First-principles data

Compound & Case & Method & Remark & Result \\
\hline
hydroxylated monoclinic HfO2(001), with 7.6 bridging OH per nm² & Cl atom (bonded to Al; accepting an H bond from O; one of 2 alike) of intact adsorbed AlCl3, coverage 0.95 per nm² & PBEsol ΔSCF on r²SCAN+rVV10 geometries & not checked against measurements; at best metastable, as a reacted form is lower & E_B(Cl 2p3/2) − E_B(Cl 2p3/2, Cl bonded to Al in AlCl3 gas) -2.18 eV \\
hydroxylated m-ZrO2(-111) at a bridging OH coverage of 4.5 nm⁻² & Cl atom (bonded to Ta; accepting 2 H bonds from O; one of 3 alike) of intact adsorbed TaCl5, coverage 0.75 per nm² & HSE06 ΔSCF on r²SCAN+rVV10 geometries & not checked against measurements; a bond of the surface opens & ΔBE Cl 2p3/2 vs. gaseous TaCl5 reference averaged over 5 Cl atoms bonded to Ta -2.29 eV \\